Computed values

| Formula | Symmetry | Method | Volume per atom [Å3/atom] |
|---|---|---|---|
| ZnAl5Y4 | Amm2, #38 | PET-MAD-S 1.6 (machine-learned potential) | 22 |
| Sc8Te3Se5 | Imm2 | DFT-PBEsol | 22 |
| ordered CdS0.8Se0.2 | I-4, #82 | hybrid DFT (HSE06) | 26 |
| SmCsS2 | R-3m, #166 | DFT (r2SCAN) | 31 |